| compound | space group | theory | Hill-averaged shear modulus G_H [GPa] | modulus of elasticity (Hill average) [GPa] | elastic constant C11 [GPa] | elastic constant C12 [GPa] | elastic constant C13 [GPa] | elastic constant C33 [GPa] |
|---|---|---|---|---|---|---|---|---|
| TlMgBiBr6 | P312 | PET-OMat-S (machine-learned potential) | 5.38 | 14.28 | 28.28 | 15.20 | 9.39 | 13.01 |